DFT results

Q: What does PBEsol on HSE06 geometries give for Te(O) in m-zirconium(IV) oxide (charge +1, spin 1/2, on the O site with 3 Zr at a mean 2.09 Å, about C1 symmetry, nucleus: Zr with 6 O at 2.04 to 2.31 Å and 1 Te at 2.71 Å, 2.71 Å from the atom with the most spin) (remark: this charge is never the stable one; the isotropic part is numerically unsure by about 3 MHz; the isotropic part lacks core polarization)?
A: The isotropic component of the ⁹¹Zr hyperfine tensor is -52.0 MHz.

Q: What does r²SCAN on HSE06 geometries give for S(O) in ordered Hf0.5Zr0.5O2 [Pc] (polar orthorhombic phase, Hf and Zr in alternate (001) planes, charge -1, spin 1/2, on the O site with 1 Hf and 2 Zr at a mean 2.11 Å, about C1 symmetry, nucleus: Zr with 7 O at 2.09 to 2.22 Å, 3.19 Å from the atom with the most spin) (remark: hardly checked against measurements for such a metal; much of the isotropic part may be the PAW potential's error; the isotropic part is numerically unsure by about 3 MHz; the orbital term is left out, and may be large; the isotropic part lacks core polarization; in a test radical the isotropic part was over 25% off the all-electron value)?
A: The isotropic component of the ⁹¹Zr hyperfine tensor is 33.3 MHz.